First-principles data

We ran HSE06 on r2SCAN geometries on an O atom (bonded to 3 In and 1 Zn; 3.91 Å from the defect) at an O vacancy holding two H (charge +2; as one H on metal and a hydroxyl; the missing O was bonded to 1 In, 1 Ga and 1 Zn; nearest metals Zn at 1.9 Å, Ga at 1.9 Å, In at 2.3 Å, Ga at 3.3 Å and In at 3.7 Å) in amorphous 3:2:1 indium-gallium-zinc oxide (remark: such values missed their lab check; a learned potential made the glass; the sign means little, as η is near 1) and found that its ¹⁷O quadrupole coupling C_Q (eQV_zz/h) is -2.48 MHz. When an O atom (bonded to 3 In; 2.96 Å from the defect) at an O vacancy (charge +2; the missing O was bonded to 3 In and 1 Ga; nearest metals In at 2.1 Å, In at 2.2 Å, In at 2.6 Å, Ga at 2.6 Å and In at 3.6 Å) in indium gallium oxide (amorphous, 3 In per 1 Ga) is calculated with LAK on r2SCAN geometries (remark: such values missed their lab check; a learned potential made the glass), the ¹⁷O quadrupole coupling C_Q (eQV_zz/h) is 5.39 MHz. We ran HSE06 on r2SCAN geometries on an O atom (bonded to 1 In, 2 Ga and 1 Zn; 3.55 Å from the defect) at interstitial H (charge -1; as H on metal; nearest metals Zn at 1.7 Å, Zn at 1.7 Å, Ga at 2.6 Å, Ga at 3.1 Å and In at 3.3 Å) in amorphous 1:4:1 indium-gallium-zinc oxide (remark: such values missed their lab check; a learned potential made the glass; usually not the lowest form at this charge) and found that its ¹⁷O quadrupole coupling C_Q (eQV_zz/h) is -3.35 MHz. When an O atom (bonded to 1 In and 3 Zn at 1.91 to 2.19 Å) in amorphous In-Zn oxide (In:Zn = 1:1) (defect-free, quenched sample 7) is calculated with r2SCAN (remark: such values missed their lab check; a learned potential made the glass), the ¹⁷O quadrupole coupling C_Q (eQV_zz/h) is -2.66 MHz and the asymmetry parameter η of the electric field gradient tensor is 0.68. When an O atom (bonded to 2 In and 1 Ga; 3.00 Å from the defect) at an O vacancy (charge 0; the missing O was bonded to 2 In and 1 Ga; nearest metals Ga at 1.6 Å, In at 1.9 Å, In at 2.6 Å, Ga at 3.1 Å and In at 3.6 Å) in indium gallium oxide (amorphous, 2 In per 1 Ga) is calculated with r2SCAN (remark: such values missed their lab check; a learned potential made the glass), the ¹⁷O quadrupole coupling C_Q (eQV_zz/h) is 5.74 MHz and the asymmetry parameter η of the electric field gradient tensor is 0.51. When an O atom (bonded to 1 In and 2 Ga; 2.90 Å from the defect) at an O vacancy with one H 3.4 Å away (charge -1; as H on metal; the missing O was bonded to 3 In and 1 Ga; the metals nearest to the vacant site are In at 1.5 Å, In at 2.0 Å, Ga at 2.2 Å, In at 3.3 Å and Ga at 3.6 Å) in indium gallium oxide (amorphous, 1 In per 1 Ga) is calculated with LAK on r2SCAN geometries (remark: such values missed their lab check; a learned potential made the glass; metals trap two of the electrons, and in HSE06 such forms are almost never as stable as charge +1), the ¹⁷O quadrupole coupling C_Q (eQV_zz/h) is 4.53 MHz. When an O atom (bonded to 3 Ga; 3.38 Å from the defect) at interstitial H (charge +1; as a hydroxyl; nearest metals Zn at 2.3 Å, Ga at 2.4 Å, Zn at 2.8 Å, Ga at 3.0 Å and Ga at 3.1 Å) in gallium zinc oxide (amorphous, 2 Ga per 1 Zn) is calculated with LAK on r2SCAN geometries (remark: such values missed their lab check; a learned potential made the glass), the ¹⁷O quadrupole coupling C_Q (eQV_zz/h) is 5.96 MHz. When an O atom (bonded to 2 Ga and 1 Zn; 2.58 Å from the defect) at interstitial H (charge +1; as a hydroxyl; nearest metals Ga at 2.3 Å, Ga at 2.4 Å, Ga at 2.7 Å, Ga at 2.9 Å and Ga at 3.0 Å) in amorphous Ga-Zn oxide (Ga:Zn = 5:1) is calculated with LAK on r2SCAN geometries (remark: such values missed their lab check; a learned potential made the glass; the sign means little, as η is near 1), the ¹⁷O quadrupole coupling C_Q (eQV_zz/h) is 4.95 MHz. When an O atom (bonded to 3 Zn at 1.86 to 1.91 Å) in gallium zinc oxide (amorphous, 1 Ga per 2 Zn) (defect-free, melt-quenched sample 5) is calculated with r2SCAN (remark: such values missed their lab check; a learned potential made the glass), the ¹⁷O quadrupole coupling C_Q (eQV_zz/h) is 4.62 MHz and the asymmetry parameter η of the electric field gradient tensor is 0.32. We ran LAK on r2SCAN geometries on an O atom (bonded to 3 Ga; 3.10 Å from the defect) at interstitial H (charge -1; as H on metal; nearest metals Ga at 1.5 Å, Ga at 2.4 Å, Ga at 3.1 Å, Ga at 3.2 Å and Ga at 3.3 Å) in amorphous Ga2O3 (a-Ga2O3) (remark: such values missed their lab check; a learned potential made the glass; usually not the lowest form at this charge) and found that its ¹⁷O quadrupole coupling C_Q (eQV_zz/h) is 5.09 MHz. When an O atom (bonded to 1 Ga and 2 Zn; 2.98 Å from the defect) at interstitial H (charge -1; as a hydroxyl; nearest metals Ga at 2.2 Å, Ga at 2.5 Å, Zn at 2.6 Å, Zn at 2.6 Å and Zn at 2.9 Å) in gallium zinc oxide (amorphous, 1 Ga per 5 Zn) is calculated with r2SCAN (remark: such values missed their lab check; a learned potential made the glass; it may ionize in a larger cell; metals trap two of the electrons, and in HSE06 such forms are almost never as stable as charge +1), the ¹⁷O quadrupole coupling C_Q (eQV_zz/h) is 5.32 MHz and the asymmetry parameter η of the electric field gradient tensor is 0.18. When an O atom (bonded to 3 In and 1 Zn; 3.18 Å from the defect) at an O vacancy (charge +2; the missing O was bonded to 3 In and 1 Zn; nearest metals Zn at 2.0 Å, In at 2.4 Å, In at 2.5 Å, In at 2.6 Å and In at 3.3 Å) in indium zinc oxide (amorphous, 2 In per 1 Zn) is calculated with LAK on r2SCAN geometries (remark: such values missed their lab check; a learned potential made the glass; the sign means little, as η is near 1), the ¹⁷O quadrupole coupling C_Q (eQV_zz/h) is 2.82 MHz. We ran r2SCAN on an O atom (bonded to 2 Ga and 1 Zn at 1.84 to 1.96 Å) in gallium zinc oxide (amorphous, 1 Ga per 1 Zn) (defect-free, melt-quenched sample 5) (remark: such values missed their lab check; a learned potential made the glass) and found that its ¹⁷O quadrupole coupling C_Q (eQV_zz/h) is 4.33 MHz and its asymmetry parameter η of the electric field gradient tensor is 0.66. We ran HSE06 on r2SCAN geometries on an O atom (bonded to 1 In, 2 Ga and 1 Zn at 1.98 to 2.12 Å) in amorphous 2:3:1 indium-gallium-zinc oxide (defect-free, melt-quenched sample 6) (remark: such values missed their lab check; a learned potential made the glass) and found that its ¹⁷O quadrupole coupling C_Q (eQV_zz/h) is -1.48 MHz. When an O atom (bonded to 1 Ga and 3 Zn; 3.77 Å from the defect) at interstitial H (charge +1; as a hydroxyl; nearest metals Ga at 2.4 Å, Ga at 2.5 Å, Zn at 2.8 Å, In at 3.4 Å and Zn at 3.5 Å) in amorphous 1:3:6 indium-gallium-zinc oxide is calculated with LAK on r2SCAN geometries (remark: such values missed their lab check; a learned potential made the glass), the ¹⁷O quadrupole coupling C_Q (eQV_zz/h) is 2.46 MHz. When an O atom (bonded to 1 In and 3 Zn at 1.96 to 2.09 Å) in indium zinc oxide (amorphous, 1 In per 2 Zn) (defect-free, melt-quenched sample 4) is calculated with HSE06 on r2SCAN geometries (remark: such values missed their lab check; a learned potential made the glass), the ¹⁷O quadrupole coupling C_Q (eQV_zz/h) is 1.96 MHz.